Compound & Space group & Theory & Result \\
\hline
Y₃PdZn₈ & R3m, rhombohedral & r²SCAN & imaginary part of the interband dielectric function at 3 eV 13; imaginary part of the interband dielectric function at 5 eV 7.3 \\
K3CeF7 & Cm & r2SCAN+SOC & spin splitting ΔEVB 0.00 meV; magnitude of the conduction-band spin splitting 1 meV \\
ErMgSn & I4/mmm, tetragonal & r²SCAN & wavelength at the reflectance minimum 670 nm; reflectivity at the bottom of the spectral dip 43 % \\
Fr2TlNbO4 & I-4 & r2SCAN shifted to the HSE06 gap & long-wavelength index of refraction 1.91; high-frequency dielectric constant ε∞ 3.66; refractive index at 589 nm 1.97; Δn(λ → ∞) 0.004; birefringence at 589 nm 0.007; reciprocal dispersive power 23 \\